Relaxed structures from a DFT study of interstitial O near the interface of SiO2 on the polar faces of Al0.25Ga0.75N

They can include metastable forms and reference structures, such as a clean host or a free molecule. Learned potentials proposed many of the starting structures, and made any amorphous part.

A periodic cell (Al20Ga59H6N75O74Si33, charge -1, net moment 1 μB), relaxed in r2SCAN:
267
Lattice="11.4786 0 0 -0.4415 11.4701 0 0.8757 -0.6175 24.9292" pbc="T T T"
N 2.268 8.89 0.36
N 8.452 7.183 0.488
N 4.618 11.102 0.547
N 9.399 4.149 0.641
N 0.068 6.445 0.594
N 6.249 4.868 0.7
N 3.264 5.749 0.721
N 5.383 7.925 0.674
N 1.868 0.42 0.846
N 7.765 10.312 0.837
N 10.37 1.131 0.936
N 7.226 1.9 0.86
N 1.042 3.407 0.86
N 10.747 9.571 0.852
N 4.12 2.724 0.959
Ga 1.836 7.076 1.102
Ga 8.031 5.396 1.239
Ga 10.249 7.721 1.227
Ga 4.071 9.34 1.177
Ga 6.782 0.085 1.35
Ga 3.731 0.868 1.303
Ga 11.145 4.71 1.304
Ga 7.16 8.507 1.343
Al 1.041 10.078 1.318
Ga 9.011 2.397 1.402
Al 5.032 6.142 1.365
Al 9.466 10.852 1.447
Al 0.591 1.666 1.466
Ga 5.912 3.165 1.499
Ga 2.783 4.014 1.46
N 1.436 7.389 2.932
N 4.085 9.384 3.125
N 8.107 5.421 3.227
N 5.199 6.059 3.218
N 10.16 7.758 3.204
N 1.071 10.08 3.226
N 6.785 0.099 3.297
N 3.715 0.898 3.28
N 0.623 1.683 3.329
N 8.989 2.404 3.348
N 11.182 4.69 3.26
N 7.038 8.465 3.28
N 9.411 10.797 3.317
N 5.943 3.166 3.415
N 2.831 4.026 3.395
Ga 1.944 0.369 3.897
Ga 10.327 1.118 3.93
Ga 9.432 4.195 3.925
Al 6.437 4.911 3.919
Ga 0.035 6.497 3.854
Ga 8.421 7.234 3.886
Al 5.154 7.904 3.864
Al 2.377 8.782 3.866
Ga 10.771 9.517 3.857
Ga 7.617 10.236 3.912
Ga 4.573 11.059 3.894
Ga 7.238 1.85 3.973
Ga 4.148 2.646 3.961
Ga 1.048 3.465 3.963
Al 3.561 5.602 4.087
O 3.291 7.282 4.112
N 1.937 0.365 5.848
N 6.373 4.941 5.83
N 0.22 6.449 5.821
N 5.394 8.002 5.81
N 10.764 9.517 5.815
N 10.321 1.103 5.872
N 7.213 1.825 5.917
N 4.142 2.613 5.907
N 1.009 3.436 5.898
N 9.478 4.207 5.879
N 8.524 7.236 5.852
N 2.365 8.815 5.88
N 7.613 10.294 5.879
N 4.608 11.003 5.882
N 3.31 5.608 5.973
Al 2.008 6.978 6.352
Ga 10.317 7.741 6.441
Ga 9.417 10.77 6.442
Al 6.768 0.075 6.485
Ga 3.71 0.815 6.49
Ga 0.611 1.623 6.483
Ga 8.997 2.394 6.464
Ga 5.919 3.168 6.505
Ga 2.796 3.874 6.535
Al 11.215 4.7 6.459
Ga 8.113 5.452 6.525
Ga 7.156 8.489 6.484
Al 4.128 9.254 6.458
Ga 1.038 10.055 6.474
Ga 5.063 6.22 6.559
N 11.201 4.661 8.349
N 1.951 6.946 8.305
N 6.767 0.098 8.391
N 0.649 1.572 8.435
N 8.989 2.379 8.39
N 10.29 7.758 8.4
N 4.192 9.224 8.386
N 9.437 10.76 8.391
N 3.681 0.869 8.458
N 5.877 3.212 8.468
N 2.814 3.873 8.463
N 8.054 5.429 8.486
N 5.09 6.228 8.549
N 7.143 8.468 8.47
N 1.058 10.098 8.453
Ga 0.144 6.461 8.928
Ga 2.383 8.749 8.891
Ga 10.315 1.09 8.981
Ga 7.222 1.895 9.034
Al 4.135 2.65 8.978
Ga 9.436 4.159 9.031
Ga 3.286 5.667 9.022
Ga 7.661 10.267 9.001
Ga 4.571 11.027 9.037
Al 1.958 0.364 9.057
Ga 1.033 3.376 9.068
Ga 8.528 7.231 9.102
Ga 10.777 9.526 9.068
Al 6.343 4.932 9.159
Al 5.435 7.998 9.164
N 4.106 2.706 10.816
N 2.372 8.676 10.845
N 10.312 1.107 10.893
N 9.45 4.092 10.949
N 0.168 6.479 10.863
N 7.7 10.277 10.928
N 1.994 0.378 11.014
N 7.272 1.899 10.989
N 1.001 3.296 11.015
N 3.217 5.707 11.03
N 4.545 11.008 11.035
N 6.335 4.913 11.123
N 8.55 7.231 11.052
N 10.828 9.562 11.077
Al 1.892 6.942 11.17
N 5.356 8.067 11.163
Ga 6.805 0.1 11.535
Ga 3.806 0.974 11.504
Ga 11.214 4.67 11.532
Ga 1.181 10.031 11.547
Ga 9.441 10.817 11.524
Al 0.558 1.528 11.582
Al 9.035 2.356 11.571
Ga 5.842 3.065 11.606
Ga 2.763 3.881 11.67
Ga 8.178 5.398 11.674
Ga 10.345 7.726 11.741
Ga 7.232 8.526 11.695
Al 3.951 9.317 11.66
Ga 4.988 6.202 11.804
O 5.12 1.98 13.067
O 2.696 9.719 13.11
O 11.724 0.948 13.203
H 2.815 3.777 13.191
O 6.961 -0.08 13.307
O 9.317 2.121 13.268
O 11.409 5.146 13.272
H 10.555 7.84 13.255
O 8.712 5.264 13.396
O 7.548 8.899 13.467
O 5.008 6.038 13.639
O 9.101 11.026 13.779
Si 10.305 1.07 13.979
Si 7.52 10.393 14.054
Si 10.105 5.243 14.199
Si 5.244 2.28 14.668
O 3.314 7.707 14.664
Si 3.02 9.285 14.686
O 6.411 3.43 14.797
O 4.388 10.088 14.922
Si 4.17 6.358 14.976
O 3.766 2.715 15.171
O 10.178 4.005 15.234
O 10.12 6.555 15.192
O 3.021 5.234 15.254
O 10.64 1.46 15.513
O 5.666 1.035 15.598
O 6.932 10.453 15.575
O 1.179 3.233 15.685
Si 2.713 3.749 15.826
O 1.882 9.549 15.808
O 7.778 5.59 15.918
Si 5.396 10.925 15.867
Si 11.091 2.955 16.018
Si 7.151 4.076 16.094
O 5.078 6.574 16.344
Si 8.97 6.673 16.303
O 8.641 8.268 16.529
O 10.913 9.669 16.64
O 8.167 3.009 16.762
O 5.956 4.267 17.18
Si 0.963 9.406 17.152
O 2.992 3.79 17.397
Si 9.471 9.402 17.355
O 4.91 10.569 17.358
O 10.658 3.071 17.589
O 8.61 10.754 17.638
Si 5.611 5.767 17.683
O 9.491 6.193 17.763
O 1.061 7.951 17.908
Si 9.104 2.973 18.096
O 1.432 10.561 18.21
O 6.939 6.286 18.511
Si 3.136 4.626 18.75
O 4.398 5.65 18.735
Si 5.382 -0.434 18.906
O 8.924 1.595 18.897
Si 8.453 5.791 18.943
O 9.88 8.917 18.851
Si 8.482 0.052 18.974
O 1.831 5.559 18.953
O 4.48 0.909 19.089
O 8.611 4.177 19.081
O 6.904 -0.019 19.171
Si 1.383 7.082 19.269
Si 1.684 -0.35 19.737
O 3.39 3.454 19.817
O 4.466 9.747 19.784
O 2.095 1.201 19.94
O 2.617 7.833 19.987
Si 3.583 1.87 20.065
Si 9.963 9.848 20.188
O 11.186 10.894 20.155
O 8.921 6.513 20.304
O 11.589 6.888 20.275
O 8.653 10.774 20.277
Si 3.276 9.127 20.703
O 2.149 10.285 20.774
Si 10.207 7.134 21.078
O 10.085 8.731 21.326
O 4.348 1.896 21.478
O 5.764 -0.265 22.072
O 3.635 8.68 22.221
Si 5.243 1.158 22.584
O 10.115 6.469 22.583
O 11.465 4.236 23.186
O 1.529 7.339 23.18
O 6.137 8.641 23.158
O 6.463 1.919 23.334
O 5.309 4.132 23.267
O 8.769 4.085 23.32
O 2.723 4.736 23.33
O 10.175 1.888 23.359
O 7.392 6.258 23.38
O 8.21 -0.564 23.539
O 1.534 0.927 23.501
O 4.688 6.585 23.493
O 8.731 8.337 23.536
Si 2.65 8.432 23.512
Ga 6.02 10.385 23.518
Ga 1.123 5.585 23.594
O 1.959 9.919 23.583
O 10.338 10.347 23.624
O 4.113 0.689 23.721
Si 10.195 3.443 23.747
Ga 7.014 3.698 23.711
Si 8.941 6.755 23.684
Si 4.182 5.074 23.841
Si 6.136 7.234 23.831
Ga 11.276 0.592 23.889
Si 2.7 -0.027 24.02
Si 8.861 9.855 23.999
H 8.069 1.255 24.764
H 1.97 2.772 24.765
H 11.576 9.055 24.76
H 5.068 2.166 24.874

A periodic cell (Al20Ga59H6N75O74Si33, charge -2), relaxed in r2SCAN:
267
Lattice="11.4786 0 0 -0.4415 11.4701 0 0.8757 -0.6175 24.9292" pbc="T T T"
N 2.258 8.847 0.378
N 8.456 7.18 0.484
N 4.615 11.102 0.509
N 9.38 4.146 0.637
N 3.271 5.719 0.65
N 0.088 6.432 0.617
N 5.396 7.934 0.62
N 6.239 4.868 0.67
N 10.744 9.561 0.848
N 7.763 10.315 0.823
N 1.857 0.393 0.854
N 10.359 1.128 0.934
N 7.211 1.899 0.85
N 4.102 2.715 0.946
N 1.027 3.393 0.852
Ga 4.074 9.334 1.141
Ga 8.01 5.396 1.238
Ga 1.857 7.018 1.194
Ga 10.258 7.708 1.226
Ga 6.77 0.082 1.339
Ga 3.726 0.86 1.298
Ga 11.129 4.694 1.314
Al 5.013 6.154 1.315
Ga 7.157 8.507 1.328
Al 1.047 10.042 1.323
Ga 8.993 2.393 1.399
Al 9.464 10.844 1.443
Al 0.586 1.653 1.467
Ga 5.889 3.17 1.482
Ga 2.773 4.017 1.457
N 5.086 6.119 3.148
N 1.791 6.983 3.097
N 4.101 9.384 3.051
N 8.039 5.431 3.221
N 10.206 7.727 3.2
N 1.102 9.963 3.227
N 6.773 0.1 3.285
N 3.694 0.904 3.272
N 0.616 1.646 3.326
N 8.959 2.401 3.341
N 11.134 4.668 3.26
N 7.079 8.474 3.266
N 9.419 10.787 3.311
N 5.902 3.184 3.395
N 2.798 4.064 3.382
Ga 0.108 6.476 3.824
Ga 1.939 0.31 3.88
Ga 10.309 1.119 3.917
Ga 4.091 2.699 3.94
Ga 1.034 3.459 3.938
Ga 9.378 4.203 3.915
Al 6.316 4.958 3.882
Al 3.277 5.906 3.944
Ga 8.449 7.228 3.88
Al 5.249 7.945 3.894
Al 2.456 8.661 3.888
Ga 10.776 9.492 3.86
Ga 7.619 10.247 3.909
Ga 4.549 11.051 3.862
Ga 7.195 1.867 3.957
O 3.648 7.536 4.544
N 1.9 0.364 5.836
N 6.314 4.962 5.8
N 0.186 6.448 5.828
N 8.534 7.236 5.844
N 10.722 9.526 5.817
N 10.289 1.121 5.858
N 7.168 1.832 5.902
N 4.1 2.617 5.891
N 0.964 3.44 5.878
N 9.426 4.214 5.87
N 3.2 5.634 5.93
N 5.532 8.043 5.89
N 7.607 10.319 5.872
N 4.573 10.983 5.855
N 2.278 8.826 5.963
Ga 8.953 2.403 6.444
Al 11.172 4.705 6.437
Al 1.949 6.989 6.403
Ga 10.308 7.733 6.426
Al 4.114 9.2 6.409
Ga 9.392 10.794 6.427
Al 6.731 0.072 6.46
Ga 3.685 0.811 6.455
Ga 0.58 1.639 6.451
Ga 5.872 3.187 6.474
Ga 2.755 3.9 6.489
Ga 8.057 5.465 6.499
Ga 4.986 6.256 6.479
Ga 7.221 8.511 6.532
Ga 0.983 10.072 6.485
N 11.16 4.667 8.336
N 6.733 0.104 8.37
N 3.649 0.872 8.439
N 0.61 1.591 8.409
N 8.951 2.388 8.375
N 5.843 3.221 8.449
N 2.785 3.88 8.439
N 1.91 6.948 8.355
N 10.255 7.759 8.392
N 4.166 9.221 8.368
N 9.398 10.781 8.378
N 8.016 5.438 8.471
N 5.052 6.233 8.52
N 7.146 8.482 8.509
N 1.006 10.113 8.478
Ga 0.098 6.462 8.926
Ga 2.36 8.768 8.861
Al 1.916 0.387 9.008
Ga 10.281 1.107 8.961
Ga 7.183 1.902 9.011
Al 4.103 2.659 8.951
Ga 1.004 3.394 9.038
Ga 9.394 4.167 9.012
Ga 3.267 5.665 9.008
Ga 10.711 9.528 9.035
Ga 7.628 10.288 9.002
Ga 4.541 11.018 9.003
Al 6.303 4.945 9.134
Ga 8.504 7.227 9.11
Al 5.413 7.998 9.135
N 4.077 2.702 10.805
N 2.337 8.702 10.84
N 10.279 1.121 10.878
N 9.418 4.103 10.938
N 0.13 6.49 10.862
N 7.657 10.296 10.927
N 1.938 0.391 10.97
N 7.243 1.905 10.97
N 0.975 3.313 10.992
N 3.191 5.714 11.029
N 10.747 9.56 11.041
N 4.512 11.007 11.012
N 6.306 4.92 11.112
Al 1.863 6.954 11.121
N 8.52 7.228 11.061
N 5.331 8.07 11.146
Ga 3.751 0.954 11.407
Ga 1.086 10.038 11.367
Ga 6.76 0.115 11.529
Ga 11.185 4.68 11.516
Ga 9.393 10.837 11.513
Al 0.523 1.555 11.551
Al 9 2.368 11.553
Ga 5.816 3.074 11.597
Ga 2.736 3.887 11.662
Ga 8.147 5.399 11.681
Ga 10.307 7.728 11.742
Ga 7.2 8.533 11.677
Al 3.929 9.315 11.679
Ga 4.963 6.214 11.793
O 5.182 2.045 13.084
O 11.713 1.005 13.182
H 2.791 3.757 13.184
O 2.875 9.622 13.165
O 6.928 -0.096 13.301
O 9.287 2.144 13.257
O 11.393 5.136 13.262
H 10.536 7.859 13.252
O 8.701 5.263 13.406
O 7.554 8.905 13.45
O 5.006 6.083 13.636
O 9.098 11.05 13.722
Si 10.293 1.1 13.951
Si 7.525 10.401 14.028
Si 10.099 5.24 14.199
Si 5.29 2.29 14.683
Si 3.103 9.258 14.75
O 6.434 3.457 14.862
O 3.344 7.68 14.867
Si 4.215 6.329 15.015
O 4.454 10.059 15.063
O 3.796 2.672 15.195
O 10.203 4.009 15.246
O 10.129 6.552 15.195
O 3.074 5.189 15.257
O 10.636 1.463 15.493
O 5.729 1.043 15.607
O 7.013 10.483 15.571
O 1.21 3.21 15.689
Si 2.749 3.716 15.838
O 1.894 9.577 15.8
Si 5.483 10.945 15.918
Si 11.118 2.945 16.011
O 7.827 5.56 15.978
Si 7.2 4.047 16.16
Si 9.008 6.663 16.335
O 5.164 6.488 16.365
O 8.666 8.255 16.566
O 10.921 9.689 16.672
O 8.224 2.966 16.795
Si 0.987 9.422 17.148
O 6.038 4.214 17.285
O 3.028 3.777 17.41
Si 9.484 9.399 17.394
O 5.074 10.621 17.436
O 10.714 3.05 17.591
Si 5.674 5.727 17.732
O 8.598 10.732 17.705
O 9.551 6.192 17.789
O 1.082 7.967 17.91
Si 9.17 2.951 18.124
O 1.47 10.571 18.209
O 6.995 6.27 18.555
Si 3.17 4.627 18.756
O 4.442 5.638 18.763
O 9.012 1.581 18.945
O 1.873 5.577 18.929
O 9.907 8.905 18.882
Si 5.451 -0.404 18.984
Si 8.516 5.78 18.971
Si 8.525 0.052 19.052
O 4.512 0.918 19.13
O 8.684 4.165 19.099
O 6.954 0.043 19.316
Si 1.421 7.093 19.266
Si 1.72 -0.344 19.735
O 3.403 3.463 19.835
O 4.511 9.752 19.814
O 2.11 1.212 19.931
O 2.651 7.853 19.98
Si 3.594 1.88 20.087
Si 10.015 9.834 20.219
O 11.226 10.89 20.152
O 8.978 6.506 20.328
O 11.638 6.871 20.281
O 8.706 10.757 20.339
Si 3.309 9.136 20.722
O 2.19 10.304 20.776
Si 10.268 7.12 21.103
O 10.169 8.718 21.351
O 4.325 1.903 21.514
O 5.759 -0.258 22.061
O 3.636 8.675 22.24
Si 5.23 1.151 22.601
O 10.152 6.46 22.604
O 6.162 8.639 23.091
O 5.334 4.155 23.181
O 11.475 4.227 23.206
O 1.527 7.317 23.172
O 10.182 1.886 23.348
O 8.772 4.069 23.292
O 2.738 4.732 23.26
O 7.416 6.261 23.345
O 6.445 1.914 23.351
O 8.216 -0.568 23.513
O 1.536 0.899 23.494
O 4.702 6.588 23.456
O 8.751 8.337 23.521
Si 2.648 8.398 23.531
Ga 6.026 10.376 23.497
Ga 1.15 5.564 23.62
O 1.954 9.886 23.595
O 10.341 10.349 23.612
O 4.105 0.654 23.726
Si 10.193 3.439 23.748
Ga 7.013 3.701 23.693
Si 8.957 6.756 23.682
Si 4.194 5.069 23.79
Si 6.153 7.239 23.784
Ga 11.275 0.592 23.895
Si 2.691 -0.058 24.029
Si 8.865 9.857 23.989
H 8.052 1.256 24.754
H 1.948 2.756 24.757
H 11.578 9.046 24.757
H 5.048 2.161 24.863

A periodic cell (Al20Ga59H6N75O74Si33, charge +2), relaxed in r2SCAN:
267
Lattice="11.4786 0 0 -0.4415 11.4701 0 0.8757 -0.6175 24.9292" pbc="T T T"
N 2.307 8.818 0.439
N 8.501 7.153 0.474
N 4.634 11.043 0.557
N 9.411 4.135 0.67
N 6.254 4.876 0.731
N 3.302 5.704 0.725
N 0.166 6.431 0.698
N 5.431 7.916 0.665
N 7.236 1.884 0.844
N 1.041 3.378 0.828
N 10.759 9.545 0.828
N 7.793 10.305 0.829
N 1.888 0.404 0.85
N 10.382 1.114 0.909
N 4.146 2.678 0.931
Ga 8.043 5.387 1.223
Ga 1.924 7.021 1.232
Ga 10.292 7.698 1.199
Ga 4.106 9.285 1.175
Al 1.056 10.056 1.24
Ga 6.801 0.064 1.311
Ga 3.756 0.826 1.262
Ga 11.159 4.68 1.304
Al 5.041 6.16 1.338
Ga 7.23 8.498 1.273
Al 0.599 1.638 1.426
Ga 9.024 2.37 1.375
Ga 2.794 3.947 1.385
Al 9.492 10.84 1.407
Ga 5.926 3.15 1.464
N 8.052 5.438 3.227
N 10.278 7.716 3.196
N 7.167 8.472 3.24
N 4.12 9.214 3.2
N 1.107 9.977 3.177
N 6.787 0.075 3.277
N 3.739 0.835 3.255
N 0.635 1.637 3.3
N 8.987 2.393 3.33
N 2.821 3.972 3.342
N 11.18 4.677 3.265
N 5.026 6.205 3.259
N 1.985 6.998 3.279
N 9.455 10.785 3.29
N 5.927 3.19 3.386
Ga 1.961 0.324 3.838
Al 3.292 5.717 3.782
Ga 0.148 6.469 3.819
Al 5.435 7.983 3.827
Al 2.396 8.774 3.832
Ga 10.789 9.497 3.832
Ga 10.334 1.111 3.899
Ga 7.226 1.855 3.934
Ga 4.147 2.624 3.891
Ga 1.034 3.423 3.906
Ga 9.402 4.194 3.894
Al 6.343 4.955 3.877
Ga 8.519 7.213 3.865
Ga 7.673 10.265 3.881
Ga 4.59 11.01 3.881
O 3.255 5.728 5.678
N 1.95 0.344 5.798
N 10.332 1.107 5.844
N 4.148 2.63 5.844
N 6.344 4.953 5.787
N 0.202 6.45 5.834
N 8.529 7.241 5.833
N 5.409 8.014 5.763
N 2.416 8.737 5.788
N 10.783 9.51 5.795
N 7.208 1.828 5.88
N 1.005 3.454 5.855
N 9.465 4.208 5.855
N 7.633 10.305 5.853
N 4.614 10.993 5.864
Al 1.957 6.969 6.176
Ga 8.995 2.388 6.433
Ga 2.779 3.812 6.437
Al 11.193 4.704 6.44
Ga 10.303 7.756 6.439
Al 4.145 9.256 6.438
Ga 1.048 10.047 6.428
Ga 9.438 10.781 6.435
Al 6.778 0.082 6.462
Ga 3.715 0.811 6.455
Ga 0.615 1.612 6.455
Ga 5.927 3.164 6.469
Ga 8.119 5.454 6.497
Ga 5.173 6.269 6.511
Ga 7.196 8.521 6.479
N 2.334 6.591 8.027
N 2.85 3.807 8.343
N 11.193 4.698 8.335
N 6.772 0.11 8.365
N 3.687 0.851 8.416
N 0.644 1.627 8.402
N 8.987 2.379 8.356
N 5.891 3.217 8.426
N 10.185 7.833 8.393
N 7.093 8.508 8.447
N 4.159 9.233 8.361
N 1.009 10.206 8.396
N 9.437 10.783 8.376
N 8.08 5.444 8.455
N 5.173 6.228 8.467
Al 4.17 2.601 8.939
N 1.687 7.212 8.941
Ga 10.316 1.107 8.977
Ga 7.231 1.898 9.025
Ga 9.418 4.13 9.023
Ga 2.389 9.122 9.039
Ga 7.667 10.296 9.008
Ga 4.6 11.059 9.045
Al 1.948 0.45 9.065
Ga 1.037 3.413 9.053
Al 6.404 4.916 9.141
Ga 3.533 5.433 9.062
Ga 11.223 6.444 9.088
Ga 8.432 7.272 9.112
Ga 10.76 9.576 9.112
Al 5.408 8.019 9.174
N 4.102 2.736 10.764
N 10.312 1.127 10.876
N 9.444 4.104 10.929
N 3.236 5.709 10.941
N 11.574 6.493 10.938
Al 1.886 6.975 10.893
N 2.369 8.774 10.899
N 7.702 10.298 10.92
N 2.007 0.422 11.009
N 7.267 1.923 10.972
N 1.006 3.326 10.988
N 8.522 7.26 11.046
N 4.546 11.038 11.026
N 6.331 4.935 11.088
N 5.331 8.089 11.148
N 10.836 9.596 11.11
Ga 6.81 0.124 11.533
Ga 3.826 1.026 11.56
Al 0.556 1.549 11.576
Al 9.031 2.37 11.568
Ga 5.831 3.087 11.59
Ga 11.198 4.649 11.581
Ga 9.432 10.851 11.584
Ga 2.766 3.907 11.66
Ga 8.171 5.417 11.671
Ga 7.208 8.557 11.701
Al 3.958 9.368 11.717
Ga 1.174 10.108 11.689
Ga 4.977 6.219 11.811
Ga 10.298 7.779 11.81
O 5.05 1.966 13.021
O 2.644 9.817 13.131
O 11.723 0.914 13.175
O 9.343 2.131 13.25
H 2.837 3.832 13.173
O 6.957 -0.043 13.298
O 11.41 5.125 13.299
H 10.465 7.882 13.325
O 8.722 5.266 13.368
O 7.512 8.924 13.463
O 4.97 6.016 13.617
O 9.091 11.033 13.729
Si 10.313 1.073 13.976
Si 7.495 10.417 14.06
Si 10.091 5.233 14.218
Si 5.19 2.282 14.645
O 3.278 7.717 14.559
O 6.381 3.411 14.736
Si 3 9.293 14.701
O 4.403 10.052 14.878
Si 4.118 6.369 14.952
O 3.715 2.741 15.115
O 10.141 3.981 15.223
O 2.971 5.248 15.237
O 10.106 6.55 15.187
O 10.641 1.447 15.504
O 5.591 1.024 15.556
O 6.912 10.491 15.573
O 1.142 3.245 15.681
Si 2.675 3.763 15.823
O 1.903 9.551 15.846
O 7.754 5.593 15.863
Si 5.358 10.925 15.859
Si 11.063 2.949 16.031
Si 7.111 4.082 16.044
O 5.023 6.612 16.31
Si 8.941 6.672 16.292
O 8.639 8.272 16.51
O 10.927 9.653 16.637
O 8.114 3.014 16.727
O 5.894 4.291 17.096
Si 0.965 9.39 17.183
Si 9.48 9.395 17.348
O 4.841 10.566 17.333
O 2.973 3.781 17.386
O 10.6 3.061 17.585
Si 5.566 5.783 17.64
O 8.625 10.75 17.617
O 9.451 6.175 17.745
O 1.071 7.922 17.905
Si 9.037 2.967 18.075
O 1.424 10.526 18.263
O 6.9 6.29 18.461
Si 3.122 4.61 18.745
O 4.368 5.651 18.705
O 9.888 8.914 18.846
Si 5.355 -0.465 18.893
Si 8.463 0.032 18.947
O 8.847 1.589 18.869
Si 8.401 5.781 18.918
O 1.811 5.529 18.973
O 6.889 -0.1 19.134
O 4.482 0.89 19.114
O 8.54 4.167 19.06
Si 1.368 7.055 19.27
Si 1.678 -0.371 19.785
O 3.398 3.436 19.808
O 4.436 9.717 19.774
O 2.094 1.18 19.977
O 2.582 7.807 20.026
Si 3.579 1.856 20.074
Si 9.946 9.84 20.188
O 11.185 10.867 20.217
O 8.873 6.496 20.284
O 11.555 6.882 20.255
O 8.647 10.781 20.26
Si 3.26 9.103 20.708
O 2.148 10.272 20.836
Si 10.168 7.12 21.037
O 10.019 8.71 21.324
O 4.336 1.893 21.502
O 5.806 -0.261 22.043
O 3.653 8.657 22.234
O 10.111 6.438 22.546
Si 5.259 1.147 22.567
O 6.158 8.616 23.13
O 5.354 4.158 23.24
O 1.558 7.296 23.234
O 11.498 4.249 23.278
O 6.458 1.916 23.36
O 10.197 1.889 23.374
O 8.795 4.096 23.373
O 2.756 4.678 23.354
O 7.402 6.223 23.379
O 1.562 0.867 23.483
O 4.684 6.59 23.531
Si 2.705 8.363 23.527
Ga 6.036 10.357 23.471
O 8.22 -0.582 23.554
Ga 1.192 5.558 23.649
O 8.73 8.299 23.572
O 10.357 10.318 23.614
O 4.154 0.617 23.722
Ga 7.034 3.696 23.692
Si 8.962 6.711 23.653
O 2.001 9.838 23.687
Ga 11.293 0.568 23.842
Si 10.219 3.437 23.775
Si 4.21 5.058 23.835
Si 6.16 7.217 23.808
Si 2.73 -0.073 24.011
Si 8.878 9.831 23.977
H 8.077 1.239 24.746
H 1.943 2.749 24.73
H 11.576 9.023 24.735
H 5.123 2.107 24.845
